Simulation summary

Q: What does DFT-HSE06 give for a Ge dangling bond (backed by two Ge and one O) near the interface of GeO2 on Ge(001) (0.9 Å into the Ge from interface 1, total charge 0, reaction: Ge-H + H′2 → Ge-H′ + HH′) (remark: one path at one site in one model; an end point may not be fully relaxed; more than one step, with one saddle converged; not checked against measurements)?
A: The TS energy vs. isolated neutral passivated site + H2(g) is 2.99 eV.

Q: What does HISS give for an N-Si2Ga dangling bond near the polar Al0.25Ga0.75N/Si3N4 interfaces (1.1 Å into the amorphous Si3N4 from interface 1, the metal face, (0001), of Al0.25Ga0.75N against Si3N4, total charge 0, reaction: N-H + H′2 → N-H′ + HH′) (remark: one path at one site in one model; an end point may not be fully relaxed; more than one step, with one saddle converged; not checked against measurements)?
A: The TS energy vs. isolated neutral passivated site + H2(g) is 3.84 eV.

Q: What does DFT-r2SCAN give for near-interface Si dangling bond (back bonds: 2 Si, 1 O) in a HfO2/SiO2/Si(001) stack (0.5 Å into the Si from interface 4, the lower (001) face of Si against SiO2, total charge 0, reaction: Si-H + H′2 → Si-H′ + HH′) (remark: one path at one site in one model; the same calculation in HSE06 missed its lab check)?
A: The TS energy vs. isolated neutral passivated site + H2(g) is 2.12 eV and the final-state energy E_FS measured from the neutral passivated site and gas-phase H2 at infinite separation is -0.17 eV.

Task: estimate the HISS result for a Si DB backed by three N atoms near the interface of Si3N4 with the polar faces of GaN (5.1 Å into the amorphous Si3N4 from interface 2, the N face, (000-1), of GaN against Si3N4, total charge 0, reaction: Si-H + H′2 → Si-H′ + HH′) (remark: one path at one site in one model; a route with other bond changes is lower; not checked against measurements).
Answer: TS energy vs. isolated neutral passivated site + H2(g) 3.46 eV